Compound, Symmetry, Method, Result
Gd2W4O15, P21/c, r2SCAN meta-GGA, number of 2p electrons per oxygen atom in filled states 4.8; O 2p-band center vs. VBM (occupied states) -1.91 eV
Sc2ZrNi4Si4, Immm, r2SCAN meta-GGA, "number of 3d electrons per scandium atom in filled states 2.0; scandium 3d band centre (filled states only, Fermi level at zero) -2.40 eV; number of 4d electrons per zirconium atom in filled states 3.2; zirconium 4d band centre (filled states only, Fermi level at zero) -2.42 eV; number of 3d electrons per nickel atom in filled states 8.9; nickel 3d band centre (filled states only, Fermi level at zero) -2.31 eV"
PuB2, P6/mmm, r2SCAN meta-GGA, "number of 6d electrons per plutonium atom in filled states 2.3; plutonium 6d band centre (filled states only, Fermi level at zero) -3.52 eV; number of 5f electrons per plutonium atom in filled states 5.2; plutonium 5f band centre (filled states only, Fermi level at zero) -1.18 eV; number of 2p electrons per boron atom in filled states 2.2; boron 2p band centre (filled states only, Fermi level at zero) -3.29 eV"
Ca3Ag3In, C2/m, r2SCAN meta-GGA, "number of 4d electrons per silver atom in filled states 9.9; silver 4d band centre (filled states only, Fermi level at zero) -5.08 eV; number of 5s electrons per indium atom in filled states 1.6; indium 5s band centre (filled states only, Fermi level at zero) -5.41 eV; number of 5p electrons per indium atom in filled states 2.9; indium 5p band centre (filled states only, Fermi level at zero) -2.09 eV"
Tl2Zn2Si8O19, C2, r2SCAN meta-GGA, number of 6s electrons per thallium atom in filled states 1.9; Tl 6s-band center vs. VBM (occupied states) -2.31 eV; number of 6p electrons per thallium atom in filled states 0.5; Tl 6p-band center vs. VBM (occupied states) -2.84 eV; number of 3d electrons per zinc atom in filled states 9.9; Zn 3d-band center vs. VBM (occupied states) -3.95 eV
CaYCu4, Immm, r2SCAN meta-GGA, "number of 4d electrons per yttrium atom in filled states 2.2; yttrium 4d band centre (filled states only, Fermi level at zero) -2.36 eV; number of 3d electrons per copper atom in filled states 9.8; copper 3d band centre (filled states only, Fermi level at zero) -3.16 eV"
LaCoSb2, P4/nmm, r2SCAN meta-GGA, "number of 5s electrons per antimony atom in filled states 1.6; antimony 5s band centre (filled states only, Fermi level at zero) -9.52 eV; number of 5p electrons per antimony atom in filled states 3.5; antimony 5p band centre (filled states only, Fermi level at zero) -2.96 eV"
PdPt14As, Amm2, r2SCAN meta-GGA, "number of 4p electrons per arsenic atom in filled states 3.2; arsenic 4p band centre (filled states only, Fermi level at zero) -5.47 eV"
InGa2AlSe6, C2/c, r²SCAN+rVV10, number of 3p electrons per aluminum atom in filled states 1.7; number of 4p electrons per selenium atom in filled states 4.5; Se 4p-band center vs. VBM (occupied states) -2.72 eV
KZnScTe3, Cmcm, r²SCAN+rVV10, number of 5s electrons per tellurium atom in filled states 1.8; Te 5s-band center vs. VBM (occupied states) -10.89 eV; number of 5p electrons per tellurium atom in filled states 4.9; Te 5p-band center vs. VBM (occupied states) -2.27 eV
La2Cu4AuGa3, P-4m2, r2SCAN meta-GGA, "number of 5d electrons per gold atom in filled states 9.6; gold 5d band centre (filled states only, Fermi level at zero) -5.03 eV; number of 4s electrons per gallium atom in filled states 1.3; gallium 4s band centre (filled states only, Fermi level at zero) -6.36 eV; number of 4p electrons per gallium atom in filled states 2.5; gallium 4p band centre (filled states only, Fermi level at zero) -2.34 eV"
HfVGe, I4/mmm, r2SCAN meta-GGA, "number of 4p electrons per germanium atom in filled states 3.2; germanium 4p band centre (filled states only, Fermi level at zero) -3.24 eV"
Hf3Zr2Rh2, C2/m, r2SCAN meta-GGA, "number of 5d electrons per hafnium atom in filled states 2.9; hafnium 5d band centre (filled states only, Fermi level at zero) -2.13 eV; number of 4d electrons per zirconium atom in filled states 3.0; zirconium 4d band centre (filled states only, Fermi level at zero) -1.54 eV; number of 4d electrons per rhodium atom in filled states 8.3; rhodium 4d band centre (filled states only, Fermi level at zero) -3.36 eV"
Pt3Al2, P-3m1, r2SCAN meta-GGA, "number of 5d electrons per platinum atom in filled states 9.1; platinum 5d band centre (filled states only, Fermi level at zero) -4.19 eV; number of 3p electrons per aluminum atom in filled states 2.2; aluminum 3p band centre (filled states only, Fermi level at zero) -5.00 eV"
Li6Gd2UN6, P-31m, r2SCAN meta-GGA, number of 5d electrons per gadolinium atom in filled states 1.6; Gd 5d-band center vs. VBM (occupied states) -2.21 eV; number of 4f electrons per gadolinium atom in filled states 7.1; Gd 4f-band center vs. VBM (occupied states) -3.18 eV; number of 6d electrons per uranium atom in filled states 2.1; U 6d-band center vs. VBM (occupied states) -2.81 eV
Ho2Si4CN6, P21/c, r2SCAN meta-GGA, number of 5d electrons per holmium atom in filled states 1.3; Ho 5d-band center vs. VBM (occupied states) -2.67 eV; number of 3p electrons per silicon atom in filled states 1.3; Si 3p-band center vs. VBM (occupied states) -4.45 eV; number of 2p electrons per carbon atom in filled states 3.9; C 2p-band center vs. VBM (occupied states) -2.95 eV